{"compound": "La4Cu2Au5", "space_group": "P2/m, no. 10", "method": "r²SCAN", "average volume of lanthanum atoms by Bader partitioning [Å³]": 22.2, "average volume of copper atoms by Bader partitioning [Å³]": 18.9, "average volume of gold atoms by Bader partitioning [Å³]": 28.0}
{"compound": "Fe9Al15O32", "space_group": "C2", "method": "r2SCAN+U", "average volume of iron atoms by Bader partitioning [Å³]": 10.6, "average volume of aluminum atoms by Bader partitioning [Å³]": 3.2, "average volume of oxygen atoms by Bader partitioning [Å³]": 12.6}
{"compound": "NiRhSi2", "space_group": "P4mm, no. 99", "method": "r²SCAN", "average volume of nickel atoms by Bader partitioning [Å³]": 12.0, "average volume of rhodium atoms by Bader partitioning [Å³]": 16.4, "average volume of silicon atoms by Bader partitioning [Å³]": 10.6}
{"compound": "NaLaNiWO6", "space_group": "P21/m, no. 11", "method": "r2SCAN+U", "average volume of sodium atoms by Bader partitioning [Å³]": 8.5, "average volume of lanthanum atoms by Bader partitioning [Å³]": 17.1, "average volume of nickel atoms by Bader partitioning [Å³]": 8.6, "average volume of tungsten atoms by Bader partitioning [Å³]": 8.6, "average volume of oxygen atoms by Bader partitioning [Å³]": 12.7}